Computed values

We ran PET-MAD-S 1.6 (machine-learned potential) on MoGeSi (I4mm) and found that its bulk elastic modulus is 176 GPa. When the (101) face of BaMn₂P₂ (I4/mmm) (7.2 Å film) is calculated with PBEsol, the surface formation energy is 1.36 J/m2. We ran PBEsol on the (001) face of IrCo (C2/m) (4.3 Å film) and found that its mean distance to the closest neighbouring atom is 2.434 Å, its z_max − z_min of the slab's atomic positions is 2.847 Å and its shortest interatomic distance is 2.434 Å. We ran r²SCAN+rVV10 on a sheet of 1T-TiSe2 (P-3m1) (2 layers) and found that its density of states within about 0.2 eV of the Fermi energy is 0.226 states/eV per atom. When a neutral germanium antisite on the tin site (Ge_{Sn}) (site 2 of 3) in Sn₃GeSi₈ (Cm) (36-atom cell) is calculated with PBEsol, the average outward relaxation of the first-neighbor shell around the defect is -0.135 Å and the greatest distance moved by any host atom is 0.153 Å. We ran rVV10 on Ge2SeS (Pm) and found that its bulk elastic modulus is 39 GPa. We ran BLYP on a neutral germanium antisite on the silicon site (Ge_{Si}) in Si₄GeC₃ (P4̄3m) (32-atom cell) and found that its density of states within about 0.4 eV of the Fermi energy is 0.096 states/eV per atom. When the (010) face of CaTi₂O₅ (Pmmn) (17.6 Å film) is calculated with HSEsol, the ionization potential is 7.84 eV.